tetragonal MoCoRhAl3 (P4/mmm) (1:1 superlattice) was studied in DFT-r2SCAN, where its density of states N(E) averaged over approximately EF ± 0.4 eV equals 0.622 states/eV per atom. NbRu2Ti (P4/mmm) was studied in revTPSS, where its density of states N(E) averaged over approximately EF ± 0.4 eV equals 1.117 states/eV per atom. Within mBEEF, hexagonal ZrPt2Ga (P63/mmc) is found to have a density of states N(E) averaged over approximately EF ± 0.4 eV of 0.412 states/eV per atom. Within WC, tetragonal Ti3Au (P4/mmm) is found to have a density of states N(E) averaged over approximately EF ± 0.4 eV of 1.022 states/eV per atom. La2Ni4InPb (Pmm2) (1 + 1 superlattice) was studied in vdW-DF3-opt1, where its density of states N(E) averaged over approximately EF ± 0.4 eV equals 0.718 states/eV per atom. Within optB86b-vdW, L10 VPt is found to have a density of states N(E) averaged over approximately EF ± 0.4 eV of 0.858 states/eV per atom. Within DFT-PBEsol, tetragonal Ta2VMn (P4/mmm) is found to have a density of states N(E) averaged over approximately EF ± 0.4 eV of 0.893 states/eV per atom. rock-salt TaC (Fm-3m) was studied in AM05, where its density of states N(E) averaged over approximately EF ± 0.4 eV equals 0.316 states/eV per atom. Nb6GaPt (Pm-3) was studied in DFT-PBEsol, where its density of states N(E) averaged over approximately EF ± 0.4 eV equals 1.160 states/eV per atom. orthorhombic HfWSi (Pnma) was studied in AM05, where its density of states N(E) averaged over approximately EF ± 0.4 eV equals 0.398 states/eV per atom. tetragonal BaPbTi2S6 (P4/mmm) (1:1 superlattice) was studied in SCAN, where its density of states N(E) averaged over approximately EF ± 0.4 eV equals 0.226 states/eV per atom. Within DFT-HSE06, orthorhombic In3Ga3As2Sb4 (C222) (2:2 superlattice) is found to have a density of states N(E) averaged over approximately EF ± 0.4 eV of 0.354 states/eV per atom. Within DFT-PBEsol, HfLi2AgAuHg (Pm) (1 + 1 superlattice) is found to have a density of states N(E) averaged over approximately EF ± 0.4 eV of 0.403 states/eV per atom. Within HSE03, tetragonal Sr2Ag4ZnGe3 (P-4m2) is found to have a density of states N(E) averaged over approximately EF ± 0.4 eV of 0.398 states/eV per atom. Within r2SCAN-L, orthorhombic MoWGe4 (Cmmm) (1:1 superlattice) is found to have a density of states N(E) averaged over approximately EF ± 0.4 eV of 0.258 states/eV per atom. Within r2SCAN-L, hexagonal Zr3Sn (P63/mmc) is found to have a density of states N(E) averaged over approximately EF ± 0.4 eV of 0.963 states/eV per atom.